Calculated properties

M'-yttrium orthotantalate (space group P2/c), substitutional N on the O site (N_{O}) (3-fold site), 1 out of 16
functional: GGA-PBEsol
a-axis lattice constant: 5.113 Å
unit-cell parameter b: 5.437 Å
c-axis length: 5.294 Å
average distance from the dopant atom to the nearest neighboring atom: 1.932 Å
relative change in volume per atom: 0.669 %

rhombohedral NbSTe (space group R3m)
functional: PBE+D3(BJ)
a-axis lattice constant: 3.458 Å
c-axis length: 18.75 Å
calculated density: 6.482 g/cm³
mean nearest-neighbour distance: 2.569 Å
average interlayer spacing: 6.248 Å

monoclinic ordered GaP0.75As0.25 (space group Cm), substitutional Si on the P site (Si_{P}) (site 1 of 3), doped with 16.7% silicon
functional: GGA-PBE
a-axis lattice constant: 13.21 Å
unit-cell parameter b: 3.945 Å
c-axis length: 6.784 Å
average distance from the impurity site to the 4 nearest atoms: 2.405 Å
relative change in volume per atom: 1.058 %

β-TaNO (space group P2_1/c), substitutional Nb on the Ta site (Nb_{Ta}), 1 out of 8
functional: GGA-PBE
a-axis lattice constant: 5.005 Å
unit-cell parameter b: 5.064 Å
c-axis length: 5.221 Å
average distance from the impurity site to the 7 nearest atoms: 2.108 Å
relative change in volume per atom: -0.021 %

trigonal GaAl2P3 (space group P3m1)
functional: GGA-PBE
a-axis lattice constant: 3.894 Å
c-axis length: 9.532 Å
calculated density: 2.874 g/cm³
mean nearest-neighbour distance: 2.382 Å
minimum atomic pair distance r_min: 2.380 Å

monoclinic FeCu4Al5 (space group C2/m)
functional: GGA-PBEsol
a-axis lattice constant: 11.93 Å
unit-cell parameter b: 3.998 Å
c-axis length: 6.681 Å
calculated density: 5.514 g/cm³
mean nearest-neighbour distance: 2.433 Å
β (conventional cell): 122.8 °

monoclinic ordered Sn0.5Si0.5O2 (space group P2_1), substitutional N on the O site (N_{O}) (site 3 of 8), 1 out of 16
functional: GGA-PBEsol
a-axis lattice constant: 7.498 Å
unit-cell parameter b: 7.532 Å
c-axis length: 7.531 Å
average distance from the impurity site to the 2 nearest atoms: 1.709 Å
relative change in volume per atom: 0.856 %

tetragonal TiNbCuAl5 (space group P4/mmm)
functional: r²SCAN
a-axis lattice constant: 3.798 Å
c-axis length: 8.563 Å